amorphous indium zinc oxide with an atomic In:Zn ratio of 5:1, O atom (neighbours Zn at 1.92 Å (which has 4 O), In at 2.04 Å (4 O), In at 2.07 Å (5 O)), quenched structure 4, no defects, broadening of 1 eV, energy axis shifted so the ZnO peak matches experiment; r2SCAN with a full core hole (remark: not checked against measurements; a learned potential made the glass); O K-edge XANES peak height (absolute cross section, peak 1 of 4) 1.05 Mb; oxygen K-edge photoabsorption cross section at peak 2 of 4 0.61 Mb; maximum cross-section of the 3rd of 4 peaks in the O K-edge absorption spectrum 0.60 Mb; peak absorption cross section σ_peak at the oxygen K edge (4th peak out of 4) 0.46 Mb
CH3OH* → CH2OH* + H* step on the (0001) facet of Ru precovered with 1.3 COD per nm², 1.59 nm² cell, cod: 1,5-cyclooctadiene; rev-vdW-DF2 (remark: not checked against measurements); surface reaction energy ΔE, each adsorbate in its own cell -0.28 eV
ZnInGaO4 (space group R3m), Ce_{In} center, ordered approximant, net defect charge +1 e, 1×10²⁶ defects/m³, e-ph scattering omitted; PBEsol (partly with r2SCAN force constants) + T-matrix and Boltzmann transport (remark: the same calculation in r2SCAN missed its lab check on dopants that give free carriers; the defect's scattering is probably a little low; the real, disordered material conducts heat much less well); average phonon-defect relaxation rate 1/τ at 0.5 THz, force-constant change only 0.011 ns⁻¹; average phonon-defect relaxation rate 1/τ at 1 THz, force-constant change only 0.16 ns⁻¹; average phonon-defect relaxation rate 1/τ at 1.5 THz, force-constant change only 0.84 ns⁻¹; average phonon-defect relaxation rate 1/τ at 2 THz, force-constant change only 2.4 ns⁻¹; average phonon-defect relaxation rate 1/τ at 3 THz, force-constant change only 20 ns⁻¹; average phonon-defect relaxation rate 1/τ at 4 THz, force-constant change only 40 ns⁻¹
α-CaF2, Nb_{Ca} center; r2SCAN with HSE06 band edges (remark: such peaks were too low in GaN); photoluminescence peak energy for radiative recombination of a conduction-band electron with the defect in charge state +2 2.54 eV
reaction of RuF5 with SiH2Cl2 to form Ru(SiHCl2)F4 and HF in the gas phase; PW6B95-D3(BJ)//ωB97X-D3(BJ) (remark: not checked against measurements; a species has a lower, rearranged form); heat of reaction ΔH at 298 K -168.5 kJ/mol
rutile SnO2 (space group P4_2/mnm), Ga_{Sn}-F_{O} complex, charge +1, spin 1/2, about Cs symmetry, nucleus: Sn with 6 O at 2.01 to 2.20 Å, 2.2 Å from the atom with the most spin; hybrid DFT (HSE06) (remark: the isotropic part lacks core polarization); principal ¹¹⁹Sn hyperfine coupling constant of smallest magnitude 94.9 MHz; A(¹¹⁹Sn) principal value (middle in magnitude) 97.7 MHz; principal ¹¹⁹Sn hyperfine coupling constant of largest magnitude 111 MHz
aqueous-phase deprotonation step [Ba(C4H4O6)(H2O)6] → [Ba(C4H4O6)(OH)(H2O)5]⁻ + H⁺, ligand, in any protonation state: L-tartrate; PBE0-D3(BJ)/SMD//B3LYP-D4 with 12 explicit outer waters (remark: the same calculation in ωB97M-V/SMD missed its lab check; the method's mean absolute error on like measurements is 2.2 log units); negative base-10 logarithm of the acid dissociation constant at 25 °C 16.0
SiC (space group P6_3mc), C vacancy at the Si core of the vacancy-type Frank partial dislocation, 4H, 1/4[0001] Burgers vector, ⟨11-20⟩ line, (0001) fault, lowest core configuration found, one defect per 12.3 Å of dislocation line; HSE06 on r2SCAN geometries (remark: not checked against measurements); charge transition level ε(0/-2) in the bulk, relative to the VBM 2.74 eV
wurtzite AlN (space group P6_3mc), Os_{Al} center, total magnetic moment 2 μB for q = -1 and 3 μB for q = -2; hybrid DFT (HSE06) (remark: a lower electronic state was found; the carrier changes its orbital on the way; one vibration describes it poorly; such barriers missed their lab check, and real ones can be far lower); ΔE_b for electron capture, q = -1 (classical, from potential energy curves along the configuration coordinate) 0.02 eV; Marcus barrier for electron capture in charge state -1 0.00 eV; Marcus barrier height for hole trapping at the defect with charge -2 2.40 eV
gaseous PtMe3, name: trimethylplatinum; binary-encounter-Bethe (BEB) theory on G0W0 levels//ωB97X-D3(BJ) (remark: not checked against measurements); electron-impact ionization rate constant (Maxwellian EEDF, T_e = 2 eV) 8.1e-16 m³/s; electron-impact ionization rate constant (Maxwellian EEDF, T_e = 3 eV) 5.4e-15 m³/s; electron-impact ionization rate constant (Maxwellian EEDF, T_e = 5 eV) 3e-14 m³/s; electron-impact ionization rate constant (Maxwellian EEDF, T_e = 10 eV) 1.4e-13 m³/s
TiO2:V (anatase, 4 V in place of Ti plus 1 vacant Ti site per 16 f.u.), lowest-energy configuration in the search, zero-stress geometry, symmetry C2, a ≤ b along the parent anatase axes, single-domain crystal at constant strain, 0 K; DFT-PBEsol (remark: the same calculation in r2SCAN+rVV10 missed its lab check; a very soft mode makes the permittivity uncertain along one axis; the cell is polar, so this may be a frozen ferroelectric's response); smallest eigenvalue of the static dielectric tensor 25.3; second-largest principal static dielectric constant 111; largest principal static dielectric constant 151
wurtzite GaN (space group P6_3mc), V_{N}-Ge_{Ga} complex, M_tot = 0 μ_B at q = +2, M_tot = 1 μ_B at q = +1, metastable state at q = +1; DFT (r2SCAN) (remark: the pair isn't bound at some charges; such barriers missed their lab check, and real ones can be far lower); Marcus barrier for electron capture in charge state +2 0.00 eV; classical barrier to hole trapping by the defect in charge state +1, from configuration-coordinate curves 0.39 eV; Marcus barrier height for hole trapping at the defect with charge +1 0.27 eV
the reaction Si(CH3)2* → SiCH3* + CH3* on Al/Cu-terminated θ-CuAl2(101); RPBE//rev-vdW-DF2 (remark: not checked against measurements); surface reaction energy ΔE, each adsorbate in its own cell 0.10 eV
TiF4 adsorbed on the Cl-precovered Si-terminated C54-TiSi2(111) surface (10.3 Cl/nm²), surface cell area 1.36 nm²; optB88-vdW//rev-vdW-DF2 (remark: the same calculation in rev-vdW-DF2 missed its lab check on clean surfaces; the surface itself rearranges; the layer rearranges into a lower form than its reference; may include a further rebuilding of the surface); adsorption energy ΔE_ads (exothermic negative) -0.45 eV; ΔE_ads relative to the clean surface (positive = weaker adsorption) -0.15 eV
monoclinic ZrO2, Ge_{Zr}-Cl_{O} complex, charge 0, spin 1/2, on the O site with 3 Zr at a mean 2.09 Å, about C1 symmetry, nucleus: O with 3 Zr at 2.11 to 2.19 Å, 2.49 Å from the atom with the most spin; PBEsol on HSE06 geometries (remark: this charge is never the stable one); isotropic hyperfine parameter a for ¹⁷O -25.0 MHz; ¹⁷O anisotropic hfi parameter (A∥ − a)/2 -5.39 MHz; oxygen-17 quadrupole coupling constant (QCC) -0.60 MHz; site spin magnetisation (Voronoi-cell integration) 0.048 electrons
Hf0.5Zr0.5O2 (Pca2₁), (011) film, 0% biaxial strain, Hf16Zr16O64 SQS cell, homogeneous polarization switching via the tetragonal phase; DFT (LDA) (remark: the same calculation in r2SCAN+rVV10 missed its lab check; real films switch at far lower fields); intrinsic switching field from the maximum slope of the energy path, forward 14.5 MV/cm; intrinsic coercive field from max. dE/dP along the path, backward switching 14.4 MV/cm
m-HfO2, S_{O}-S_{O} complex, charge -1, spin 1/2, on the O site with 3 Hf at a mean 2.08 Å and the O site with 3 Hf at a mean 2.08 Å, about C1 symmetry, nucleus: S with 4 Hf at 2.43 to 2.89 Å and 4 O at 2.65 to 2.74 Å, part of the defect, 2.45 Å from the atom with the most spin; hybrid DFT (HSE06) (remark: the sign means little, as η is near 1); e²Qq/h of ³³S 8.35 MHz; EFG asymmetry (V_xx − V_yy)/V_zz 0.92
SiF3I adsorbed on Si-terminated Mo5Si3(110); r2SCAN+rVV10//rev-vdW-DF2 (remark: the same calculation in rev-vdW-DF2 missed its lab check); adsorption energy ΔE_ads (exothermic negative) -0.42 eV; ΔE_f [HF(g)/SiH4(g)/HI(g)/H2(g) reference] -5.15 eV
aqueous cleavage of the Si-O bond of Si-OH at a corner of the cage Si4O6, whose other corners bear H (a cluster model of SiO2) by OH⁻, associative pathway, 3 additional explicit waters, etchant concentration 1 mol/L; r2SCAN-D4/SMD//B3LYP-D4 (remark: this method missed its lab check); activation free energy at 25 °C (largest rise from the reactants or any earlier minimum) 59.4 kJ/mol; lg(k/s⁻¹) per bond from Eyring theory at 25 °C and c(etchant) = 1 mol/L 2.4
α-cristobalite SiO2(101) surface with 4.9 single silanol groups per nm², band of the O-H stretch of OH bonded to Si (one mode per cell) at the reacting site after the step O-HfI3* + H2S → O-HfI2(SH)* + HI (earlier: HfI4 binds at O-H and loses I as HI), cell area 1.6 nm²; DFT-PBEsol (remark: not checked against measurements; the product may have lower forms); infrared intensity per cell for polarization perpendicular to the surface 1.1 km/mol
antipolar Pbca phase of ZrO2 with Sr and Mo substituted on 3.12% and 3.12% of the cation sites, respectively, zero external stress, random alloy modelled by one Zr30SrMoO64 SQS; r2SCAN+rVV10; mean Bader charge on Sr atoms 1.59 e; mean Bader charge on Zr atoms 2.69 e; mean Bader charge on Mo atoms 2.85 e; mean Bader charge on O atoms -1.33 e
AlP (space group F-43m), (111)[-1-12] shear loading, all other σ_ij = 0; DFT (r2SCAN); deformation energy (1.4% strain in shear) 0.5 meV per atom; deformation energy (3.5% strain in shear) 3.4 meV per atom; deformation energy (7% strain in shear) 14.1 meV per atom; deformation energy (10.5% strain in shear) 32.6 meV per atom; deformation energy (14% strain in shear) 59.6 meV per atom; deformation energy (17.5% strain in shear) 95.4 meV per atom
the reaction N2H4* → NH2NH* + H* on Rh(111) precovered with 1.9 (Cp) per nm², 1.57 nm² cell; r2SCAN+rVV10//rev-vdW-DF2 (remark: the same calculation in rev-vdW-DF2 missed its lab check on clean surfaces' barriers; any barrier to entering the layer is left out; the slab's lower magnetic state isn't used); E_TS − E(gas-phase reactant) -0.55 eV
near-interface V_Ga for SiO2 on polar-face Al0.25Ga0.75N, Al0.25Ga0.75N (000-1) N-face against SiO2, interface 2, 1.2 Å into Al0.25Ga0.75N, site bonded to 4 N; HISS (remark: one site in one model; includes a wider rearrangement of the stack; not converged with the cell's size; the same calculation in HSE06 missed its lab check); defect effective U parameter centered on charge state +1 0.31 eV
amorphous In-Ga oxide (In:Ga = 2:1), O atom (bonded to 3 In and 1 Ga; 3.99 Å from the defect) at an O vacancy (charge 0; the missing O was bonded to 4 In; nearest metals In at 1.6 Å, In at 2.2 Å, In at 2.2 Å, In at 2.6 Å and In at 3.6 Å); DFT (r2SCAN) (remark: not checked against measurements; a learned potential made the glass; with the core hole its sign may differ); initial-state O 1s binding energy relative to the average for oxygen in the defect-free film 0.37 eV; O 1s BE shift (initial state only, same atom, defective minus pristine) -0.02 eV
the aqueous cleavage of the Ge-H bond of GeH(GeH3)F-H (a cluster model of germanium) by F⁻, 3 further explicit waters, etchant at 1 mol/L, an alternative to the lowest path found, direct path with no adduct; ωB97M-V/C-PCM//B3LYP-D4 (remark: this method missed its lab check; ωB97M-V's barriers for Ge and SiGe are far above those from measured etch rates); activation free energy at 25 °C (largest rise from the reactants or any earlier minimum) 176.0 kJ/mol
freestanding (100)-oriented Hf0.5Zr0.5O2 thin film 6 cation layers thick, cut from the ferroelectric orthorhombic Pca2_1 phase, polar axis ∥ c, Hf–Zr alternating planes, 1×2 cell, bare, 1 Be on Hf and 1 V_O per 51 Å² cell, dopants at the outermost cation layer of the lower-vacuum-level face (as found before doping); r2SCAN+rVV10 (remark: not checked against measurements); mean Be ECoN 3.4; average bond length d_avg at the Be site 1.648 Å; average Bader charge on the beryllium atoms 1.74 e; shortest Be–V_O distance 3.18 Å; mean bond-vector change far from the dopant atoms 0.01 Å
Hf(NH2)F3* dissociation to Hf(NH2)F2* + F* on the HfN(100) surface exposing both Hf and N; optB88-vdW//rev-vdW-DF2 (remark: the same calculation in rev-vdW-DF2 missed its lab check); intrinsic activation energy of the surface step, from the adsorbed reactant 1.23 eV
Si28B6P4O75 glass (a borophosphosilicate with Si, B and P in the atomic proportions 14:3:2), reaction P=O + H2 → P(H)-OH of one molecule with one P=O bond, at one 1.46 Å bond picked for a low transition state, with the attacked P bonded to O at 1.46, O at 1.55, O at 1.57 and O at 1.57 Å, and the double bond's O to 1 P; PBE0-D3(BJ) on r2SCAN+rVV10 geometries (remark: barely checked against measurements; the glass is a bond-switching model; probably about 0.2 eV too low, to judge by coupled cluster on molecules; the highest of 2 saddles; a higher saddle may lie on the way); ΔE‡ (relative to the separated gas molecule and glass) 1.42 eV; activation barrier ΔE‡ referenced to the molecule's most stable precursor state at the bond 1.23 eV
individual Ni atom on the (0001) surface of Zn; r2SCAN+rVV10 (remark: the adatom is partly embedded, or the surface buckles under it); place-exchange energy with a surface atom -1.718 eV
indium interstitial close to the amorphous Al2O3/amorphous InGaZn4O7 interface, 4.6 Å into the amorphous Al2O3 from interface 1, bonded to 5 O at charge +3, bonded to 1 Al + 3 O at charge +1, Fermi level at the VBM of amorphous InGaZn4O7, against tetragonal In; DFT (r2SCAN) (remark: one site in one model; not converged with the cell's size; not checked against measurements); formation energy of the defect with charge q = +2 -1.52 eV
reaction of H3PO4 with the zirconium silicate model compound Zr(OSiH3)2(OH)-OSiH3 to break the Zr–O bond under aqueous conditions, 3 additional explicit water molecules, 1 M etchant, alternative to the lowest pathway found, incoming group binds to the metal first; ωB97M-V/SMD//B3LYP-D4 (remark: this method missed its lab check; rough, as a constrained structure stands in for a saddle; the metal has fewer neighbors than in many solids, so may react far more easily than its film; the metal may hold too few waters; ωB97M-V's barriers on metals are below measured ones; forms with a further bridge, which can be much lower, were left out); activation free energy at 25 °C (largest rise from the reactants or any earlier minimum) 52.1 kJ/mol